Crystal; Symmetry; System; expt.; Theory; Result
monoclinic Bi3CrSe6S2; C2/m; -; -; r²SCAN+rVV10; "volumetric mass density 6.733 g/cm^3; nearest-neighbor distance averaged over all atoms 2.634 Å; lattice parameter a 11.22 Å; b-axis length 8.011 Å; unit-cell parameter c 8.145 Å; ∠(a, c) of the conventional cell 124.9 deg"
Au3NO3Se; R3c; -; -; DFT-PBEsol; "volumetric mass density 9.803 g/cm^3; nearest-neighbor distance averaged over all atoms 1.841 Å; unit-cell parameter c 12.46 Å"
triclinic Sn2SSeTe2; P1; -; -; DFT-PBEsol; "volumetric mass density 5.453 g/cm^3; nearest-neighbor distance averaged over all atoms 2.612 Å; lattice parameter a 7.903 Å; b-axis length 7.912 Å; unit-cell parameter c 12.91 Å"
cubic Co4YNaO8; F-43m; biaxial ε∥ = -2%, (001) plane; -; DFT-r2SCAN; "volumetric mass density 5.446 g/cm^3; nearest-neighbor distance averaged over all atoms 1.946 Å; shortest Y nearest-neighbour distance 2.097 Å; longest Y–X distance (X = first-shell neighbor) 2.097 Å; lattice strain Δd/d0 of the (001) planes 3.141 %"
tetragonal Fe3Mn; P4/mmm; -; -; DFT-PBEsol; "volumetric mass density 8.584 g/cm^3; nearest-neighbor distance averaged over all atoms 2.406 Å"
rhombohedral Sb6TeO12; R-3; -; -; DFT-r2SCAN; "volumetric mass density 5.484 g/cm^3; nearest-neighbor distance averaged over all atoms 1.968 Å; lattice parameter a 10.99 Å; unit-cell parameter c 9.112 Å; mean Sb-site bond distance (CN = 7) 2.650 Å"
LaAgO3; Ama2; -; -; DFT-PBEsol; "volumetric mass density 6.682 g/cm^3; nearest-neighbor distance averaged over all atoms 2.067 Å; lattice parameter a 5.660 Å; b-axis length 13.02 Å; unit-cell parameter c 3.977 Å; mean Ag-site bond distance (CN = 4) 1.985 Å"
hexagonal SnCuLu3Se7; P6_3; -; -; DFT-r2SCAN; "volumetric mass density 7.364 g/cm^3; nearest-neighbor distance averaged over all atoms 2.534 Å; lattice parameter a 10.04 Å; unit-cell parameter c 6.506 Å; mean Lu-site bond distance (CN = 9) 3.093 Å"
orthorhombic CdGeP2; Amm2; -; CdGeP2 (chalcopyrite, I-42d): density 4.626 g/cm³ (single crystal, directly measured density); DFT-PBEsol; "volumetric mass density 4.526 g/cm^3; nearest-neighbor distance averaged over all atoms 2.375 Å; lattice parameter a 8.016 Å; b-axis length 7.951 Å; unit-cell parameter c 11.38 Å"
trigonal AgV2Te4; P3m1; -; -; r²SCAN+rVV10; "volumetric mass density 6.613 g/cm^3; nearest-neighbor distance averaged over all atoms 2.726 Å; lattice parameter a 3.762 Å; unit-cell parameter c 14.75 Å; mean V-site bond distance (CN = 6) 2.746 Å"
monoclinic CdAuKS2; P2/c; -; -; DFT-r2SCAN; "volumetric mass density 5.231 g/cm^3; nearest-neighbor distance averaged over all atoms 2.556 Å; lattice parameter a 6.993 Å; b-axis length 5.407 Å; unit-cell parameter c 7.161 Å; ∠(a, c) of the conventional cell 104.7 deg"
La2S2HF; Ama2; -; -; DFT-HSE06; "volumetric mass density 5.336 g/cm^3; nearest-neighbor distance averaged over all atoms 2.566 Å; lattice parameter a 7.692 Å; b-axis length 14.22 Å; unit-cell parameter c 8.237 Å"